DFT (r2SCAN) run on Ge dangling bond, two Ge and one Si backbonds, near the SiO₂/Si₀.₂₅Ge₀.₇₅(001) interface with relaxed Si₀.₂₅Ge₀.₇₅, 0.5 Å into the Si0.25Ge0.75 from interface 2, total charge 0, reaction: Ge• + H2 → Ge-H + H (remark: one path at one site in one model; the released atom ends up bonded, not free; the reactants have a lower arrangement; the same calculation in HSE06 missed its lab check) finished: forward barrier = 0.25 eV, reaction energy (final less initial state) = -0.68 eV
r²SCAN-D4//ωB97X-D3(BJ) run on the gas-phase dissociative electron attachment e⁻ + Al(OEt)2 → Al(OEt) + OEt⁻ (remark: not checked against measurements) finished: thermochemical threshold energy at 0 K = 1.27 eV
r²SCAN+rVV10 run on GaN, layered hexagonal, buckling suppressed by constraint, cation-site dopants Mg (16.7%) and Hf (16.7%), 0 GPa, Ga₃₂Mg₈Hf₈N₄₈ quasirandom supercell, single configuration finished: effective coordination number of N = 4.1, mean bond length of N = 2.021 Å
r²SCAN on r²SCAN+rVV10 geometries run on clean (0001)-oriented α-Al₂O₃ surface, surface O atom (bonded to 2 Al, and to W of the adsorbate; 0.3 Å above the adsorbate-free surface's top heavy atom) beside reacted WF6 (split into F4W (on Al and O) and 2 × F (on Al)), coverage 0.73 × 10¹⁴ cm⁻² (remark: other products may be lower) finished: Bader charge of O (ground state) = -1.29 e